Al in Si(001) in the presence of Br (Δμ = −0.7 eV) by r2SCAN => γ 1.05 J/m2, average surface stress τ_avg 0.0473 N/m, absolute chemical potential offset from the nearest phase boundary 0.36 eV, energy of the segregated relative to the unsegregated state -0.822 eV
trigonal InGeSbO6 (P312, trigonal) by r2SCAN => crystallographic density Dx 6.60 g cm⁻³, energy relative to competing phases 14 meV per atom, cohesive energy Ec 4.62 eV/atom
Nb4CuSiSb2 (I4/mcm) by r2SCAN => mean atomic volume 17.4 Å^3/atom
cubic Sr2Ir (111) (Fm-3m, cubic) by PBE => vacuum work function 2.37 eV
monoclinic InCl3 (C2/m, monoclinic) by HSE06 => computed direct band gap 4.97 eV
Si:Ga ([Ga] = 10^20.12 cm⁻³) grown at 800 °C by VASP (PBEsol with hybrid band edges) => log₁₀ of the free-hole density nh in cm⁻³ 20.12, acceptor level measured from the valence-band edge 0.0431 eV, common logarithm of the solubility per cubic centimeter 19.21, supersaturation Δμ 0.401 eV
TiTeSe (P3m1) by optB86b-vdW => interlayer sliding barrier 0.91 meV/Å^2, sliding barrier ΔE_slide (larger value if there are two inequivalent gaps) 1.57 meV/Å^2
orthorhombic ScSbTe (010) (Cmcm, orthorhombic) by PBE => surface formation energy 0.01 J/m2